PET-MAD-S 1.6 (machine-learned potential) run on orthorhombic IrTaHf2O8 [Cmm2] (remark: without LO-TO splitting) finished: highest zone-center phonon = 794 cm-1
HSE06 run on rhombohedral K3Rb3TeS2Se3 [R3], +1.5% uniaxial strain along [1-100], other dimensions held finished: calculated smallest direct gap = 2.088 eV, energy relative to the unstrained cell = 0.752 meV/atom, uniaxial stress, positive in tension = 0.422 GPa
r2SCAN run on monoclinic InAl3PAsSb2 [Cm] finished: formation energy = -0.3 eV/atom
PET-MAD-S 1.6 (machine-learned potential) run on Sr4SnTe5 [R-3m] (remark: without LO-TO splitting) finished: highest zone-center phonon = 165 cm-1
PBEsol run on InAlSb2 [Cmmm] finished: density = 6.203 g/cm³, mean distance to the nearest neighbour = 2.838 Å, lattice constant a = 5.944 Å, lattice constant b = 8.497 Å, lattice constant c = 4.084 Å, mean distance from the Al site to its 6 nearest neighbours = 2.853 Å
PET-MAD-S 1.6+D3(BJ) (machine-learned potential) run on In3Ga2As2Sb3 [R3m] finished: elastic constant C44 = 23.72 GPa, Poisson's ratio (Hill average) = 0.281, Vickers hardness (empirical estimate) = 3.958 GPa, longitudinal speed of sound in a polycrystal = 3.907 km/s, transverse speed of sound in a polycrystal = 2.156 km/s, elastic Debye temperature = 231.7 K
HSE06 run on cubic RhAgZnH6 [F-43m] finished: calculated smallest direct gap = 3.280 eV
AM05 run on tetragonal PbInIr2 [P4/mmm] finished: volume = 18 Å³/atom
SevenNet-0 (machine-learned potential) run on trigonal Rh9VHf2 [P-3m1] finished: transverse speed of sound in a polycrystal = 2.197 km/s, elastic Debye temperature = 299.9 K
PBEsol run on cubic K3TeO4Cl [P-43m] finished: bulk modulus = 24 GPa
r2SCAN+D3(BJ) run on monoclinic ScBrI2 [P2_1/m] finished: formation energy = -1.8 eV/atom
PBEsol run on trigonal Zn5CdS3Se3 [P3m1] finished: elastic Debye temperature = 284.0 K